Computed values

Crystal	Symmetry	Case	Method	Remark	Lowest principal value of the migration dipole tensor, P_saddle − ⟨P_ground⟩ with the ground state averaged over its orientations (positive when it dilates the lattice) [eV]	ΔP_2 (ΔP_1 ≤ ΔP_2 ≤ ΔP_3), principal values of the saddle-point elastic dipole minus the orientation-averaged ground-state dipole, positive = expansive [eV]	Largest principal value of the saddle-point elastic dipole tensor relative to the orientationally averaged ground-state dipole tensor (positive for lattice expansion) [eV]
hexagonal close-packed Ru	-	Pd–vacancy pair moving on the Ru sublattice, path: the lowest for long-range travel	r2SCAN	a rival form or path lies close; the same calculation in PBEsol missed its lab check	1.4	1.8	13.5
rutile SnO2	P42/mnm, tetragonal	C interstitial migration, path: the lowest for long-range travel along one line, charge +4	HSE06	a rival form or path lies close; not checked against measurements	-12.4	3.4	11.6
face-centered cubic Rh	-	H interstitial migration, path: the lowest for long-range travel	RPBE	the same calculation in PBEsol missed its lab check	-0.7	3.5	3.5
Si-I	-	Ti interstitial migration, path: the lowest for long-range travel, charge +1	HSE06	the same calculation in r2SCAN missed its lab check	0.5	6.2	9.4
alpha-Al	-	In–vacancy pair moving on the Al sublattice, path: the lowest for long-range travel	PBEsol	this method missed its lab check	-0.3	1.1	4.9
Ag	Fm-3m, cubic	B interstitial migration, path: the lowest for long-range travel	RPBE	a doubtful electronic state; the same calculation in PBEsol missed its lab check	-2.4	-1.4	9.8
α-Al2O3	-	As interstitial migration, path: the lowest for long-range travel, charge -1	PBEsol	not checked against measurements	1.0	3.9	21.8
zinc blende SiGe	-	Co interstitial migration, an ordered alloy, path: the lowest for long-range travel, charge +1	PBEsol	a rival form or path lies close; not checked against measurements	-1.1	-1.1	2.8
cubic Sc2O3	Ia-3, cubic	F interstitial migration, path: the lowest for long-range travel, charge -1	HSE06	not checked against measurements	-1.3	-0.5	6.0
ferroelectric orthorhombic HfO2	-	S–vacancy pair moving on the O sublattice, path: the lowest for long-range travel along one line, charge +2	HSE06	a rival form or path lies close; not checked against measurements	-1.1	8.8	14.5
MnP-type NiSi	Pnma, orthorhombic	Cr–vacancy pair moving on the Ni sublattice, path: the lowest for long-range travel along one line	r2SCAN	a rival form or path lies close; not checked against measurements	-5.2	0.5	17.2
fcc Ir	-	Au–vacancy pair moving on the Ir sublattice, path: the lowest for long-range travel	RPBE	the same calculation in PBEsol missed its lab check	-1.9	6.0	18.8
W	Im-3m, cubic	H interstitial migration, path: the lowest for long-range travel	PBEsol	this method missed its lab check	-2.5	0.3	2.8
wurtzite GaN	P63mc	Na migration by the interstitial mechanism, path: the lowest for long-range travel along one line, charge +1	PBEsol	not checked against measurements	-1.9	9.5	9.5
alpha-quartz SiO2	P3221	Au migration by the interstitial mechanism, path: the lowest for long-range travel along one line, charge -1	PBEsol	a rival form or path lies close; not checked against measurements	-5.1	0.3	2.6
4H-SiC	-	W interstitial migration, path: the lowest for long-range travel within one plane, charge 0	PBEsol	a rival form or path lies close; not checked against measurements	-7.4	3.6	27.5